First-principles data

- Y,Gd-codoped polar orthorhombic (Pca2_1) Hf0.5Zr0.5O2 with Y on 3.12% and Gd on 3.12% of the cation sites and compensating vacancies on 1.56% of the O sites, stress-free, one quasi-random Hf15Zr15YGdO63 cell, single domain, axis 1 the long one and 3 along the polarization as counted from fluorite: HSE06 hybrid DFT (remark: not checked against measurements) elastic tensor component C44 88 GPa, elastic tensor component C55 76 GPa, elastic tensor component C66 113 GPa
- dissociative electron attachment to gas-phase CF3CF=CH2 giving F⁻ + CF3CCH2, parent molecule: 2,3,3,3-tetrafluoropropene: B2GP-PLYP-D3(BJ)//ωB97X-D3(BJ) (remark: not checked against measurements) thermochemical onset at 0 K 1.86 eV
- gas-phase dissociative ionization e⁻ + SH(NEt2) → SH⁺ + NEt2 + 2 e⁻: B2GP-PLYP-D3(BJ)//ωB97X-D3(BJ) (remark: not checked against measurements) thermochemical onset at 0 K 12.72 eV
- GaN, Ru atom occupying a Ga lattice site, net spin 1 μB at charge 0 and 2 μB at charge -1, in a metastable form at charge -1: HISS (remark: a lower electronic state was found; such values missed their lab check) reorganization energy in charge state 0, from the optimized geometry of charge state -1 0.71 eV, dimensionless Huang–Rhys coupling constant S for the defect relaxing in charge state 0 from its charge -1 geometry 13, accepting-mode phonon energy ħΩ for charge state 0, along the 0/-1 configuration coordinate 51 meV, reorganization energy in charge state -1, from the optimized geometry of charge state 0 0.72 eV, dimensionless Huang–Rhys coupling constant S for the defect relaxing in charge state -1 from its charge 0 geometry 13, accepting-mode phonon energy ħΩ for charge state -1, along the 0/-1 configuration coordinate 48 meV